Computed values

amorphous InGaZnO4 quenched at 270 K/ps, Zn atom (bonded to 4 O; to 3 O without the defect; 3.04 Å from the defect) at an O vacancy holding one H (charge -1; as H on metal; the missing O was bonded to 1 In, 1 Ga and 1 Zn; nearest metals Zn at 1.6 Å, In at 2.0 Å, Ga at 2.5 Å, Zn at 3.1 Å and Zn at 3.5 Å) | HSE06 on r²SCAN geometries (remark: such values missed their lab check; a learned potential made the glass; it may ionize in a larger cell; metals trap two of the electrons, and in HSE06 such forms are almost never as stable as charge +1; includes a lasting rearrangement of the glass) | quadrupole coupling C_Q of ⁶⁷Zn: 15.7 MHz